Simulation summary

| crystal | symmetry | functional | result |
|---|---|---|---|
| rock-salt lead monotelluride(100) slab | - | r²SCAN+rVV10 | surface energy σ 0.35 J m⁻² |
| ZnAu2I4 | I41/a | r²SCAN+rVV10 | net spin moment 0.00 μB per atom |